Compound	Symmetry	Theory	Remark	Excess enthalpy over a mechanical mixture of P6̄m2 MoWSe₄ and P6̄m2 MoWS₄ [meV atom⁻¹]
Mo2W2Se7S	Cm	optB88-vdW	doubtful: it includes the strain energy of another functional's geometry	5.601